| Crystal | Theory | Pressure coefficient dω/dp of the highest optical phonon [cm-1/GPa] | γi of the highest-frequency mode | Minimum mode Grüneisen parameter γ_min (ω ≥ 50 cm-1) | Bulk modulus B [GPa] |
|---|---|---|---|---|---|
| anti-bixbyite magnesium phosphide | r²SCAN | 8.5 | 1.36 | -1.1 | 62 |